Computed values

Crystal  System  Theory  Remark  Nuclear quadrupole coupling constant C_Q of ⁶⁷Zn [MHz]
melt-quenched amorphous InGaZnO4 (quench rate 3 K/ps)  Zn atom (bonded to 4 O; 3.33 Å from the defect) at an O vacancy (charge 0; the missing O was bonded to 3 Ga; nearest metals Ga at 1.7 Å, Ga at 1.9 Å, Ga at 2.4 Å, Ga at 2.8 Å and Zn at 3.3 Å)  LAK on r2SCAN geometries  such values missed their lab check; a learned potential made the glass  17.2